Simulation summary

PbSnS2 (C2/m), (010) surface, 8.2 Å film; WC (remark: doubtful: the cells may differ in a second way, such as a distortion that only some of them made, so their differences needn't come from the stated change); electron affinity: 3.3 eV
stishovite (SiO2), (1 1 0) face, 8.9 Å thick film; HSEsol; electron affinity: 3.5 eV; vs experimental value: SiO2 (phase not stated): electron affinity 0.9 eV